DFT results

crystal & symmetry & functional & lowest optical phonon at the zone centre (negative if imaginary) [cm⁻¹] \\
\hline
monoclinic AgZnGaSe$_3$ & Cm, monoclinic & r2SCAN meta-GGA & 34.95 \\